Computed values

hybrid DFT (HSE06) run on BaVN₂ in Cmce finished: calculated minimum vertical gap between the valence and conduction bands = 1.31 eV, calculated electronic band gap E_g with SOC included = 1.19 eV
DFT (r2SCAN) run on Sr₃In₂Sn₄ in C2/m finished: CIE 1976 lightness = 74, CIELAB red-green coordinate a* = -1, yellowness (b*) = -1, CIE 1976 a,b chroma = 2
DFT (r2SCAN) run on Sr3Pd3Zn in Cmcm finished: number of 4d electrons per palladium atom in filled states = 9.7, occupied Pd 4d band center relative to the Fermi level = -2.85 eV, number of 3d electrons per zinc atom in filled states = 10, occupied Zn 3d band center relative to the Fermi level = -7.30 eV
DFT (r2SCAN) run on Zr₂PdGa in P4/mmm finished: unscreened plasma frequency = 5.43 eV, v_F,rms = 4.85 ×10⁵ m/s, resistivity–mean free path product (ρλ) = 8.50 ×10⁻¹⁶ Ω m², min. plasma freq. = 4.34 eV, highest plasma frequency ω_p in any direction = 5.90 eV, product of bulk resistivity and mean free path (ρ_0λ) along the optimal axis = 7.07 ×10⁻¹⁶ Ω m²